Simulation summary

r²SCAN gives IrNi2 (P-3m1, no. 164) a site-resolved magnetic moment (Ni) of 0.92 Bohr magnetons and a site-resolved magnetic moment (Ir) of 0.47 Bohr magnetons.

r2SCAN+rVV10 predicts that Tl3AmSe3 (P21/m) has a site-resolved magnetic moment (Am) of 6.00 Bohr magnetons.

r²SCAN predicts that GaPdMgSr (R3m, no. 160) has a site-resolved magnetic moment (Pd) of 0.03 Bohr magnetons and a site-resolved magnetic moment (Ga) of 0.05 Bohr magnetons.

r²SCAN gives BaEu2P2O8 (R-3m, no. 166) a site-resolved magnetic moment (Eu) of 6.80 Bohr magnetons.